DFT results

W(PO4)F (C2/c, #15), (001) facet, PF-terminated, with O beneath, from the bulk band edges; HSE06; E_vac − E_CBM 4.11 eV
Ba2P7Br (P21/m, #11), (010) facet, terminated by half a plane of P, with P, Ba2P3Br, P, 2 P and P beneath, from the bulk band edges; HSE06; E_vac − E_CBM 2.98 eV